Calculated properties

formula; system; functional; remark; isotropic ⁷⁵As hyperfine coupling a [MHz]; axial ⁷⁵As hyperfine coupling b (A∥ = a + 2b) [MHz]
cubic GaAs; pair made of the arsenic vacancy and tin on the gallium site, charge +1, spin 1/2, about Cs symmetry, nucleus: As with 3 Ga at 2.44 to 2.46 Å and 1 Sn at 2.73 Å, 5.99 Å from the atom with the most spin; HSE06; "this charge is never the stable one; the isotropic part lacks core polarization; in a test radical the isotropic part was over 25% off the all-electron value"; 258; 24.7